Computed values

Crystal	Space group	System	Theory	Remark	Total magnetic moment per cell [μB]	max. atomic spin moment ms [μB]
InGaAl4Sb6	P1	neutral Sb vacancy (site 5 of 6), 24-atom cell	vdW-DF-cx	doubtful	0.004	0.000
Mg3Cd5S8	R3m	neutral V_Mg defect (site 2 of 3), periodic cell with 48 atoms	DFT-LDA	doubtful: the moment doesn't fit the electron count, so bands are partly filled on this k-mesh	1.607	0.228